wurtzite AlN (P63mc), Cr on Al's site, charge +2, spin 1/2, about Cs symmetry, nucleus: Cr with 4 N at 1.79 to 1.81 Å, part of the defect and with the most spin
functional: HSE06
remark: transition-metal guests' couplings missed their lab check; the orbital term is left out, and may be large
⁵³Cr isotropic HFCC a_iso: 18.6 MHz
⁵³Cr dipolar hyperfine coupling A_dip (A∥ = A_iso + 2A_dip): 25.0 MHz

wurtzite zinc oxide, Cr_Zn defect, charge +1, spin 3/2, about Cs symmetry, nucleus: Cr with 4 O at 1.88 to 1.92 Å, part of the defect and with the most spin
functional: HSE06
remark: transition-metal guests' couplings missed their lab check; the orbital term is left out, and may be large
⁵³Cr isotropic HFCC a_iso: 27.4 MHz
⁵³Cr dipolar hyperfine coupling A_dip (A∥ = A_iso + 2A_dip): 4.41 MHz